Simulation summary

compound	system	functional	remark	E$_B$(In 3d5/2) (adsorbate-free surface E$_{vac}$ = 0, calibrated to one experimental line) [eV]
α-quartz SiO$_2$(0001) surface at a geminal hydroxyl coverage of 9.7 nm⁻²	In atom (bonded to 3 Cl, and to O of the surface) of intact adsorbed InCl3, adsorbed at a surface density of 0.70 × 10¹⁴ per cm²	PBEsol ΔSCF on r2SCAN+rVV10 geometries	its lab check passed, but had no case like this; its calibration, in a metal, may not carry over	451.51
bare InAs(110)	surface In atom (bonded to 3 As, and to C of the adsorbate; 0.1 Å below the adsorbate-free surface's top heavy atom) beside the adsorbed product of the step InMe3 → InMe2* + Me*, coverage 0.64 per nm²	HSE06 ΔSCF on r2SCAN+rVV10 geometries	its lab check passed, but had no case like this; its calibration, in a metal, may not carry over; the product may have lower forms	448.63
clean (111) facet of bixbyite-structured In$_2$O$_3$	surface In atom (bonded to 4 O, and to Cl of the adsorbate; 0.8 Å below the adsorbate-free surface's top heavy atom) beside reacted TiCl4 (split into Cl3Ti (on In and O) and Cl (on In)), adsorbed at a surface density of 0.56 × 10¹⁴ per cm²	PBEsol ΔSCF on r2SCAN+rVV10 geometries	its lab check passed, but had no case like this; its calibration, in a metal, may not carry over; other products may be lower	449.55
clean (110) surface of InP	surface In atom (bonded to 3 P, and to N of the adsorbate; 0.2 Å below the adsorbate-free surface's top heavy atom; one of 2 alike) beside reacted Sn(NMe2)4 (split into C6H18N3Sn (on In) and C2H6N (on P)), adsorbed at a surface density of 0.68 × 10¹⁴ per cm²	r2SCAN ΔSCF on r2SCAN+rVV10 geometries	its lab check passed, but had no case like this; its calibration, in a metal, may not carry over; other products may be lower	449.20
(0001) face of GaN with three quarters of its outermost gallium atoms bound to OH and the remainder to H$_2$O	In atom (in C2H6In; bonded to 2 C, and to 2 O of the surface) of the adsorbed product of the step O-H* + InMe3 → O-InMe2* + CH4, adsorbed at a surface density of 0.95 × 10¹⁴ per cm²	HSE06 ΔSCF on r2SCAN+rVV10 geometries	its lab check passed, but had no case like this; the slab has an unscreened polarization field; the surface is metastable, as it has a lower form; the slab's own field lowers the top's lines by roughly 0.2 eV against the substrate's; its calibration, in a metal, may not carry over; the product may have lower forms	449.64
Ge(100)-(2×1), with one H on each dimer atom	In atom (in C2H6In; bonded to 2 C, and to Ge of the surface) of the adsorbed product of the step Ge-H* + InMe3 → Ge-InMe2* + CH4, coverage 0.78 per nm²	r2SCAN ΔSCF on r2SCAN+rVV10 geometries	its lab check passed, but had no case like this; its calibration, in a metal, may not carry over; the product may have lower forms	449.19